crystal; symmetry; system; functional; remark; result
Ba3W2O9; R-3c; +0.75% shear strain between [1-100] and [0001]; DFT (LDA); -; "average distance from each atom to its closest neighbor 2.078 Å; shortest O–neighbor distance in the first coordination shell 1.817 Å; longest O bond length in the first coordination shell 2.070 Å"
HfTa2NbO8; Imm2; -; DFT-PBE; -; mean atomic volume 12.2 A^3/atom
Lu2ScAlO6; I4/m; at 4 GPa; DFT-r2SCAN; -; electron effective mass 0.86 m_0
In3BN4; Cm, no. 8; -; GW (G₀W₀@PBE); -; calculated band-gap energy 0.55 eV
Ga2CS; P3m1; +2% biaxial strain in the (0001) plane; HSE06@PBE; -; calculated band-gap energy 1.74 eV
FeCr3C4; Pmmm, no. 47; -; PET-OMat-S (machine-learned potential); without LO-TO splitting; highest Γ-point phonon frequency 688 cm^-1
Al3PAs2; Imm2, no. 44; -; LAK; -; harmonic mean of the directional hole effective masses 0.325 m_0
B2 ruthenium monosilicide; -; -; DFT-PBE; -; mean atomic volume 12.7 A^3/atom